Calculated properties

trigonal BaAgAu2Ga2 [#164]; r²SCAN; heat of formation: -0.49 eV atom⁻¹
monoclinic Ca2NiAs2 [#12]; r²SCAN; volume-normalized absorption cross section of a small nanosphere in water (400–700 nm): 18 μm²/μm³; volume-normalized absorption cross section of a small nanosphere in water (700–1350 nm): 7.1 μm²/μm³
monoclinic ScCrCl6 [#5]; r2SCAN+U+rVV10; effective mass of electrons: 6.60 m_0
monoclinic CaVO(AsO4) [#4]; HSE; computed minimum vertical gap between the valence and conduction bands: 2.33 eV
monoclinic ScPdAs [#11]; r²SCAN; As 4p orbital occupancy per atom: 3.9; occupied As 4p band center relative to the Fermi level: -4.16 eV
orthorhombic ZrNiRhIr [#47], Mössbauer hyperfine parameters of 193Ir; r²SCAN; isomer shift (IS) at the Ir site relative to Ir metal: 1.02 mm/s
Ni3RhGe2 [Pmc21]; r²SCAN; lightness in the CIE L*a*b* color space: 78; redness (a*): 0.00; CIE b*: 3; C*: 3
LaCrRuP2 [I-4m2]; r²SCAN; ħω_p: 2.83 eV; Fermi velocity vF (rms): 4.00 ×10⁵ m/s; ρ0 × λ: 27.1 ×10⁻¹⁶ Ω m²; ωp,min: 2.03 eV; ħω_p (max): 3.16 eV; figure of merit ρλ along the optimal transport axis: 21.8 ×10⁻¹⁶ Ω m²